First-principles data

- alpha-germanium, at p = 1 GPa: GFN1-xTB (tight binding) density of states within about 0.2 eV of the Fermi energy 0.026 states/eV per atom
- niobium indium carbide in P6$_3$/mmc, in the Nb$_2$AlC lattice: DFT (PBEsol) density of states within about 0.2 eV of the Fermi energy 0.413 states/eV per atom
- AuCu2 in Fd-3m: DFT (PBEsol) density of states within about 0.2 eV of the Fermi energy 0.339 states/eV per atom
- heazlewoodite (trinickel disulphide): LAK density of states within about 0.2 eV of the Fermi energy 0.400 states/eV per atom